DFT results

zinc blende ZnO doped with 4.17% Cd on the cation sites, stress-free, one quasi-random Zn46Cd2O48 cell
functional: HSE06 on r2SCAN+rVV10 geometries
remark: this method missed its lab check
calculated E_gap (counting any defect levels): 2.33 eV

silicon-doped tetragonal-phase ZrO2 (P42/nmc), doping level 6.25% of cation sites, clamped to the polar phase's (001) plane at +2% biaxial strain, in its own lowest orientation, one quasi-random Zr30Si2O64 cell
functional: HSE06 on r2SCAN+rVV10 geometries
remark: not checked against measurements; the tetragonal cell is distorted, and is tetragonal only on average
calculated E_gap (counting any defect levels): 5.62 eV

polar Pca2₁ phase of Hf0.5Zr0.5O2 with 6.25 cat.% Ga and compensating vacancies on 1.56% of O sites, (111) film at 0% biaxial strain, one quasi-random Hf15Zr15Ga2O63 cell, uniform polarization reversal with oxygen crossing the cation planes, through Pbcm
functional: HSE06 on r2SCAN+rVV10 geometries
calculated E_gap (at the transition state): 4.92 eV

(110)-oriented TiO2/ZrO2 superlattice in the rutile structure, 1 and 3 cation planes in turn, stress-free, space group Pm
functional: DD-PBE0 on r2SCAN+rVV10 geometries
remark: not checked against measurements
calculated E_gap: 4.36 eV

tetragonal (P42/nmc) phase of ZrO2 with cation-site Sc on 12.5% of cation sites and anion-site F on 6.25% of anion sites, stress-free, one quasi-random Zr28Sc4O60F4 cell
functional: HSE
remark: not checked against measurements; the tetragonal cell is distorted, and is tetragonal only on average
calculated E_gap (counting any defect levels): 5.84 eV

an SnS-type monolayer of GeSe, at +1% biaxial strain, relaxed from a polar start
functional: r2SCAN+rVV10
remark: not checked against measurements
calculated E_gap: 1.74 eV

La,Ga-codoped polar orthorhombic (Pca2_1) Hf0.5Zr0.5O2 with La on 3.12% and Ga on 3.12% of the cation sites and compensating vacancies on 1.56% of the O sites, stress-free, one quasi-random Hf15Zr15LaGaO63 cell
functional: HSE06 on r2SCAN+rVV10 geometries
remark: not checked against measurements
calculated E_gap (counting any defect levels): 5.10 eV

B1-phase GaN with Zr occupying 6.25% of the cation sites and 2.08% of the cation sites vacant for charge compensation, stress-free, one quasi-random Ga44Zr3N48 cell
functional: HSE06 on r2SCAN+rVV10 geometries
remark: this method missed its lab check
calculated E_gap (counting any defect levels): 1.96 eV

tetragonal (P42/nmc) Hf0.5Zr0.5O2 with Ge on 6.25% of the cation sites, clamped to the polar phase's (111) plane at +2% biaxial strain, in its own lowest orientation, one quasi-random Hf15Zr15Ge2O64 cell
functional: HSE06 on r2SCAN+rVV10 geometries
remark: not checked against measurements; the tetragonal cell is distorted, and is tetragonal only on average
calculated E_gap (counting any defect levels): 5.87 eV

HfO2 with the monoclinic P21/c structure, Y acceptors on 6.25% of the cation sublattice, O-site vacancies (1.56%) providing charge compensation, clamped to the polar phase's (001) plane at -3% biaxial strain, in its own lowest orientation, one quasi-random Hf30Y2O63 cell
functional: HSE06 on r2SCAN+rVV10 geometries
remark: not checked against measurements
calculated E_gap (counting any defect levels): 5.10 eV

monoclinic (P21/c) ZrO2, clamped to the polar phase's (111) plane at -1% biaxial strain, in its own lowest orientation
functional: HSE06 on r2SCAN+rVV10 geometries
remark: not checked against measurements; the monoclinic phase is strongly distorted
calculated E_gap: 5.82 eV

(100)-oriented TiO2/GeO2 superlattice in the rutile structure, 3 and 1 cation planes in turn, stress-free, space group P2/m
functional: GGA-PBEsol
remark: not checked against measurements
calculated E_gap: 1.60 eV